DFT results

orthorhombic VW5Mo6 (#71); rMS-RPBEl; density of states within about 0.4 eV of the Fermi energy: 0.485 states/eV per atom